## Al4 Si2 Y3 (space group P-62m)
DFT (r2SCAN) results
imaginary dielectric function ε2 (interband only) at 3 eV: 20
imaginary dielectric function ε2 (interband only) at 5 eV: 6.9

## F1 Li1 Nb2 O6 Sr1 (space group I-4m2)
DFT (r2SCAN) results
electron effective mass in the ab plane: 0.38 mₑ

## Lu1 O7 P2 Rb1 (space group P21/c)
DFT (r2SCAN) results
bulk modulus B0: 39 GPa

## Ba3 N2 O1 Zn1 (space group P4/mmm)
DFT (r2SCAN) results
enthalpy of formation: -1.22 eV/atom

## Ca1 S4 Zr2 (space group Cmcm)
DFT (r2SCAN) results
avg. Bader vol. (Ca): 13.2 Å^3
avg. Bader vol. (Zr): 13.4 Å^3
avg. Bader vol. (S): 26.4 Å^3

## SrSnOTe (space group Pbcm)
r2SCAN+rVV10 results
mean atoms-in-molecules (AIM) charge on Sr: 1.53 e
mean atoms-in-molecules (AIM) charge on Sn: 1.02 e
mean atoms-in-molecules (AIM) charge on O: -1.38 e
mean atoms-in-molecules (AIM) charge on Te: -1.17 e

## Pd8 S1 Sn2 (space group Immm)
DFT (r2SCAN) results
per-atom electron population of the occupied Pd(4d) states: 9.3
occupied Pd 4d band centre relative to EF: -3.02 eV
per-atom electron population of the occupied Sn(5s) states: 1.3
occupied Sn 5s band centre relative to EF: -8.28 eV
per-atom electron population of the occupied Sn(5p) states: 2.6
occupied Sn 5p band centre relative to EF: -4.12 eV

## Ca2 Cu1 Ni1 (space group P21/m)
DFT (r2SCAN) results
imaginary dielectric function ε2 (interband only) at 0.5 eV: 37
imaginary dielectric function ε2 (interband only) at 0.75 eV: 39
imaginary dielectric function ε2 (interband only) at 1 eV: 26
imaginary dielectric function ε2 (interband only) at 1.25 eV: 18
imaginary dielectric function ε2 (interband only) at 1.5 eV: 16
imaginary dielectric function ε2 (interband only) at 2 eV: 14